When Co4Sm3Sn13 (Pm-3n) is calculated with r²SCAN, the Co–Sn nearest-neighbor distance is 2.59 Å, the shortest Sn–Sn distance is 3.01 Å and the Sm–Sn nearest-neighbor distance is 3.30 Å.